Calculated properties

compound; space group; system; functional; remark; result
O2 adsorbed on Si-terminated tetragonal WSi2(112) precovered with 12.9 O per nm²; -; 1.24 nm² cell; rev-vdW-DF2; "this method missed its lab check on clean surfaces; the surface itself rearranges; the layer rearranges into a higher form than its reference, and a lower one may exist; it may split as it lands; may include a further rebuilding of the surface"; chemisorption or physisorption energy (negative if bound) -2.62 eV
splitting of an acac ligand from adsorbed Ru(acac)3, giving adsorbed Ru(acac)2 and co-adsorbed acac, on the ruthenium (0001) surface precovered with 5.7 NH per square nanometre; -; 1.59 nm² cell, acac: acetylacetonate; r2SCAN+rVV10//rev-vdW-DF2; "the same calculation in rev-vdW-DF2 missed its lab check on clean surfaces' barriers; the barrier may be far too high, as the path may not begin at the reactant's lowest pose; any barrier to entering the layer is left out; DFT didn't follow the whole path"; TS energy vs. gas-phase reactant -1.81 eV
HfZrO₄; Pc; Ta–O complex (Ta_Hf–Oᵢ), polar orthorhombic phase, Hf and Zr in alternate (001) planes, charge -2, spin 1/2, about C1 symmetry, nucleus: O with 2 Zr at 2.01 to 2.17 Å and 1 Ta at 2.10 Å, 2.1 Å from the atom with the most spin; HSE; -; "isotropic part of the ¹⁷O hyperfine tensor 1.16 MHz; anisotropic ¹⁷O hyperfine coupling constant b (A∥ = a + 2b) -4.54 MHz; e²qQ/h for ¹⁷O 2.53 MHz; ηQ 0.49; atomic spin population (Voronoi partitioning) 0.043 electrons; l = 1 component of the spin population in the atom's PAW sphere 0.009 electrons"
WC; P6̄m2; freestanding 0.71 nm thick membrane with (0001) surface orientation, made, 5 atomic layers, W-terminated on both sides, ordered N adlayer of 6.8 atoms/nm² on the top surface; PBEsol + non-self-consistent spin-orbit coupling on rescaled r2SCAN geometries; -; density of states at the Fermi energy per conductor atom 0.357 states/(eV atom)
4H-SiC; P63mc; Ru on C's site, 4H polytype, quasi-cubic (k) C site, neutral; HSE06 (partly with r2SCAN force constants) + T-matrix; "not checked against measurements; from a small supercell, whose images affect the defect strongly; rough, as it relaxed to another structure than r2SCAN's; that move may be an artifact of one k-point"; lowest frequency of resonant phonon scattering, identified from phase shifts, sharp or broad 3.5 THz
C; Fd3̄m; substitutional Se atom (Se_C), net magnetization 0 μB (q = +2), 1 μB (q = +1); r²SCAN; this method missed its lab check; "double donor level (2+/1+) above Ev 2.31 eV; double donor level (2+/1+) below Ec 2.05 eV"
Zn_6 adsorbed on TMS-functionalized α-cristobalite SiO₂(101) (2.4 O-TMS and 2.4 OH groups per nm²); -; most stable structure located, not reacted with the substrate; HSE06+D3(BJ)//r2SCAN+rVV10; "the same calculation in r2SCAN+rVV10 missed its lab check; may include a change of the surface itself; an atom lies within the surface"; "mean adsorption energy per atom relative to free atoms (positive = exothermic) 0.39 eV; ΔE of fission into supported clusters of size 4 and 2 0.25 eV"
Ga-site vacancy close to the Al₂O₃/In₀.₅Ga₀.₅As(110) interface; -; 1.0 Å into the In0.5Ga0.5As from interface 1, the upper (110) face of In0.5Ga0.5As against Al2O3, at a site bonded to 3 As + 1 O, Fermi level at the VBM of In0.5Ga0.5As, against α-Ga; HISS; "one site in one model; includes a wider rearrangement of the stack; a hybrid's energy for a metal is a doubtful reference; not checked against measurements"; "formation energy for a defect charge of 0 2.62 eV; formation energy for a defect charge of -3 5.00 eV"
TiO₂ (amorphous); -; reaction Ti-O + HCl → Ti-Cl + H-O of one molecule with one Ti-O bond, one representative bond, d(Ti–O) = 1.92 Å, forming ∠Ti–O–Ti = 102° and 160°, attacked Ti bound to 6 O, leaving O to 3 Ti; r2SCAN on r2SCAN+rVV10 geometries; "the same calculation in r2SCAN+rVV10 missed its lab check on reaction energies; a learned potential made the glass; other bonds change too; the search is unsure in glasses with a metal; the molecule splits at another bond first; the attacked bond doesn't fully break"; energy of the product minus that of the free molecule plus the empty glass 1.55 eV
amorphous In-Zn oxide (In:Zn = 1:2); -; "O atom (bonded to 1 In and 2 Zn; 2.95 Å from the defect) at an O vacancy holding two H (charge +2; as one H on metal and a hydroxyl; the missing O was bonded to 2 In and 2 Zn; nearest metals Zn at 1.9 Å, In at 2.4 Å, Zn at 2.7 Å, In at 2.7 Å and Zn at 3.1 Å)"; LAK on r2SCAN geometries; "such values missed their lab check; a learned potential made the glass"; ¹⁷O quadrupolar coupling constant C_Q 3.17 MHz
gaseous MoCl4(thf); -; name: tetrachloro(tetrahydrofuran)molybdenum; ωB97M-V//ωB97X-D3(BJ); not checked against measurements; adiabatic electron affinity EA_ad 2.74 eV
bare GaAs(110) surface; -; "F atom (in FN; bonded to N) of reacted NF3 (split into FN (on As and Ga) and 2 × F (on Ga)), coverage = 0.74/nm2"; PBEsol ΔSCF on r2SCAN+rVV10 geometries; "not checked against measurements; other products may be lower; less sure, as electrons probably drifted into a level that the hole pulls down"; F 1s BE shift (reference: F attached to N in NF₃ vapor) -4.76 eV